Calculated properties

1. Zr2Pt2Se5Te3 in P3m1: HSE06+D3(BJ) density of states within about 0.4 eV of the Fermi level 0.199 states/eV per atom